Computed values

Y3B2 (R-3m), fixed Y3C2 cell / rVV10 (remark: without LO-TO splitting) / highest zone-center phonon 460 cm-1
V5Mo (P-3m1), +1.2% isotropic strain within the (0001) plane / HISS (remark: doubtful: it relaxed to a cell whose proportions differ from the given one's by over 8%; without LO-TO splitting) / highest zone-center phonon 314 cm-1
fluorite-type PtGa2 (Fm-3m), uniaxially strained by +2% along [001] / SevenNet-0 (machine-learned potential) (remark: without LO-TO splitting) / highest zone-center phonon 141 cm-1
GeSi2 (C2/m) / PET-OMAD-S (machine-learned potential) (remark: without LO-TO splitting) / highest zone-center phonon 495 cm-1
NiRh2Zn3 (P4/mmm) / DFT-PBEsol (remark: without LO-TO splitting) / highest zone-center phonon 240 cm-1
Cs4AuCuAs2 (C2/m) / PET-MAD-S 1.6 (machine-learned potential) (remark: without LO-TO splitting) / highest zone-center phonon 250 cm-1
NaTlCdS2 (C2/m) / DFT-r2SCAN (remark: without LO-TO splitting) / highest zone-center phonon 254 cm-1
MgHg2O3 (P3m1) / vdW-DF (remark: without LO-TO splitting) / highest zone-center phonon 545 cm-1